gas-phase reaction SiMe3(NC4H8) + HF → SiMe3F + pyrrolidine, NC4H8: pyrrolidino by r²SCAN-D4//PBE0-D3(BJ) (remark: not checked against measurements; the barrier from the reactants' complex may be much higher) → one-step activation enthalpy at 298 K relative to the separated reactants -0.2 kJ mol⁻¹
(-111) facet of monoclinic HfO2 hydroxylated to 2.3 terminal and 2.3 bridging OH sites per nm², band of the bend of OH bonded to two Hf (the 2nd highest in wavenumber of 4 such; one mode per cell) at the reacting site after the step O-H* + Hf(OMe)4 → O-Hf(OMe)3* + MeOH, cell area 1.3 nm² by r²SCAN+rVV10 (remark: such values missed their lab check in r2SCAN+rVV10; the product may have lower forms) → harmonic wavenumber 960 cm-1, harmonic frequency with H replaced by D 695 cm-1
amorphous InGaZnO4 with a low mass density of 5.24 g cm⁻³, H atom (neighbours Zn at 1.76 Å (which has 4 O); nearest O at 2.49 and 2.56 Å) with the most spin in its sphere at interstitial H (charge 0; as H on metal; nearest metals Zn at 1.8 Å, In at 2.7 Å, In at 3.0 Å, Zn at 3.4 Å and Zn at 3.5 Å) by HSE06 on r²SCAN geometries (remark: a learned potential made the glass; this form is never the stable one in HSE06) → l = 0 component of the spin population in the atom's PAW augmentation sphere 0.305 electrons
SiMe3F adsorbed on bare cubic TaN(100), distorted, adsorbed without dissociation, 0.65/nm² by vdW-DF2 (remark: the same calculation in r2SCAN+rVV10 missed its lab check; the thin slab distorts; the surface is metastable, as it has a lower form; at best metastable, as a reacted form is lower in r2SCAN+rVV10) → ΔE_ads (negative means binding) -0.70 eV